Simulation summary

compound; space group; case; functional; remark; result
Mg2MnCl6; C2/m; -; PBEsol+SOC; -; "maximum site-projected spin moment 4.428 Bohr magnetons; magnitude of the largest atomic orbital magnetic moment 0.003 Bohr magnetons"
(101)-oriented Fe2PtPdNi2 surface; P4/mmm; film thickness 10.2 Å; HSE06; -; electron work function 4.45 eV
Li2O; Fm-3m; (110) surface, 11.3 Å film; HSE06; -; calculated minimum direct energy gap 4.767 eV
Ga8P3As3Sb2; Amm2; neutral missing Ga atom (VGa) (next to 4 P), 32-atom supercell, referenced to the pure elements; r2SCAN; doubtful; E_form 3.98 eV
MgY3Ir3Zn2; Amm2; (010) surface, 18.3 Å film; r2SCAN; -; electron work function 2.89 eV
(110)-oriented YbAu2 surface; I4/mmm; film thickness 12.9 Å; SG4; doubtful; DOS within ~0.2 eV of EF 0.283 states/eV per atom
CaMn3V4O12; Im-3; Cr incorporated on the vanadium sublattice (Cr_V), 1/8 substitution; r2SCAN; -; "lattice parameter a 7.373 angstrom; average of the 6 shortest interatomic distances from the doping site 1.976 angstrom; volume change per atom -0.021 %"
CdCN2; I-42d; -; HSE06; -; calculated minimum direct energy gap 4.206 eV
Al2PSb; I-42d; -; GW (G₀W₀@r²SCAN); -; "calculated max. energy gap near EF 1.728 eV; calculated energy gap between occupied and unoccupied states 1.728 eV"
Cu2CdSiS4; Pmn21; Te substituting for S (site 2 of 3), 1 in 16; LDA; doubtful: it includes the strain energy of another functional's geometry; energy of substitution 1.53 eV
ZrPt2Se5Te; Cm; sheet, 3 layers; r²SCAN+rVV10; doubtful; electron affinity (EA) 4.54 eV
ZrTi3CrC5; R3m; neutral missing C atom (VC) (site 5 of 5), 40 atoms per supercell; r2SCAN; -; "DOS within ~0.4 eV of EF 0.284 states/eV per atom; spin polarization ratio near the Fermi energy 31.58 %; total spin magnetic moment of the cell 7.145 Bohr magnetons; maximum site-projected spin moment 1.925 Bohr magnetons"
Cd2Zn2S3Se; Fmm2; Cu substituting for Zn, 10% Cu; PBEsol+DMFT; -; "largest persistent d-electron local moment in the paramagnet 0.009 Bohr magnetons; maximum instantaneous local moment of a d shell 0.193 Bohr magnetons"
Pd3CuIn2; P4/mmm; -; PBEsol; -; "DOS within ~0.2 eV of EF 0.387 states/eV per atom; stiffness matrix element C11 140.8 GPa; stiffness matrix element C12 152.9 GPa; stiffness matrix element C13 155.4 GPa; stiffness matrix element C33 162.8 GPa; stiffness matrix element C44 61.39 GPa"
Sc4WRu5; P4/mmm; neutral Sc-on-W antisite, 40-atom cell; r²SCAN+SOC; -; DOS within ~0.4 eV of EF 0.575 states/eV per atom
(101)-oriented ZrV2Ga4 surface; I4/mmm; film thickness 12.0 Å; r2SCAN; -; "avg. NN distance rNN 2.546 angstrom; height difference between the highest and lowest nuclei in the film 10.55 angstrom; smallest interatomic separation 2.412 angstrom"
Y2MnSe4; Fd-3m; -; PBEsol; -; "calculated max. energy gap near EF 0.382 eV; calculated energy gap between occupied and unoccupied states 0.382 eV"
Zr3ZnN; Cmcm; neutral missing Zr atom (VZr) (15-fold site), 30-atom supercell, referenced to the pure elements; r2SCAN; -; E_form 3.45 eV
HfZr4TiN6; P3m1; Se incorporated on the N sublattice (SeN) (site 1 of 6), 1/18 substitution; HSE06; -; energy of substitution 3.33 eV
(100)-oriented LiSrBi surface; Pnma; film thickness 12.1 Å; r2SCAN; -; electron affinity (EA) 3.04 eV
(101)-oriented Ir3Ge surface; I4/mcm; film thickness 8.8 Å; HSE06; -; electron work function 4.98 eV
La3FeGa3Ge2; P31m; neutral H in an interstitial position (H_i), 27 atoms per supercell; r2SCAN; doubtful; total spin magnetic moment of the cell 5.292 Bohr magnetons
Ag3Cu2; P4/nmm; -; EAM (force field); -; "stiffness matrix element C44 54.44 GPa; Hill-averaged Poisson ratio 0.381; polycrystalline longitudinal sound velocity 3.944 km s⁻¹; isotropic aggregate VS 1.732 km s⁻¹; θD from the mean sound velocity 234.5 K"
CaLa2Ag6; P6/mmm; (10-10) surface, 14.3 Å film; r2SCAN; -; DOS within ~0.2 eV of EF 0.704 states/eV per atom